Computed values

Task: estimate the r²SCAN+rVV10 result for NaBeBO3 (P2_1/c, no. 14).
Answer: formation energy -2.55 eV per atom

Task: estimate the r²SCAN+rVV10 result for K2ThCl6 (I4/mmm, no. 139).
Answer: formation energy -2.47 eV per atom

Task: estimate the DFT-PBE result for NdBi2O4I (P4/mmm) (remark: 4f moments left out).
Answer: net magnetic moment 0.00 μB per atom

Q: What does DFT-PBE give for CrF3 (R-3c, no. 167)?
A: The density is 3.60 g/cm³ and the cohesive energy is 4.55 eV/atom.
When it is measured, the density is 3.8 g/cm³ (rhombohedral) and the cohesive energy is 4.35 eV per atom (heats of formation).